{"compound": "amorphous HfAl2O5", "system": "reaction Al-O + NH3 → Al-NH2 + H-O of one molecule with one Al-O bond, at one 1.8 Å bond picked for a low transition state, with the attacked Al bonded to 4 O, and the leaving O to 3 Al at angles of 120° and 131° to the bond, with the molecule beside it, before it reacts", "method": "r2SCAN+rVV10", "remark": "a learned potential made the glass; other bonds change too", "leaving-group distance d(Al–O_lg) at the attacked Al [Å]": 3.23, "distance of the molecule's nitrogen atom from the attacked aluminum atom [Å]": 2.97, "r(N_mol···H_transferred) [Å]": 1.02, "internuclear distance r from the migrating H to the leaving-group O [Å]": 3.33}
{"compound": "Al2O3 with an amorphous structure", "system": "reaction Al-O + H2O → Al-OH + H-O of one molecule with one Al-O bond, reactant complex, one representative bond of original length 1.95 Å between the attacked Al (bound to 5 O) and the leaving O (bound to 3 Al, at 98° and 121° to the bond)", "method": "r2SCAN+rVV10", "remark": "a learned potential made the glass; other bonds change too", "leaving-group distance d(Al–O_lg) at the attacked Al [Å]": 2.36, "distance of the molecule's oxygen atom from the attacked aluminum atom [Å]": 3.60, "r(O_mol···H_transferred) [Å]": 1.01, "internuclear distance r from the migrating H to the leaving-group O [Å]": 2.39}